Computed values

At the HSE06@PBE level, a neutral missing S atom in trigonal W2SSe3 [P3m1] (24-atom cell) shows a computed width of the largest electronic gap close to EF of 0.925 eV and a computed E_gap (HOMO-LUMO) of 0.925 eV.
According to GGA-PBE, orthorhombic MgCdZn2O4(010) [Amm2] (8.0 Å film) has an electron work function of 4.99 eV.
According to DFT-LDA, hexagonal CdS(11-20) (8.3 Å film) has an electron affinity of 4.64 eV. In the lab, CdS (P63mc) shows an electron affinity of 4.5 eV (approximate value).
According to r²SCAN, a neutral O interstitial defect in trigonal NbMoN2 [P3m1] (32-atom cell, from the pure elements) (remark: doubtful: it includes the strain energy of another functional's geometry) has a defect formation energy of 3.60 eV.
At the DFT-LDA level, a 2D sheet of orthorhombic WMoTe4 [Pmn21] (1 layer) shows an electron work function of 4.66 eV.
According to PET-MAD-S 1.6 (machine-learned potential), Ga substituting for Sc in YSc2InN4 [I4/mmm] (1 in 8) has a substitution energy of 4.48 eV.
At the GGA-PBEsol level, orthorhombic TiNiTaCo6Al3 [Pmm2] shows a DOS within ~0.4 eV of EF of 0.911 states/eV per atom, a spin polarization near the Fermi level of -33.37 % and a maximum spin magnetic moment on a single atom of 1.414 μB.
According to MACE-MPA-0 (machine-learned potential), a neutral Si vacancy (next to 3 Mo, 5 Si and 2 W) in W2MoSi6 [Fmmm] (27-atom cell, from the pure elements) has a defect formation energy of 2.02 eV.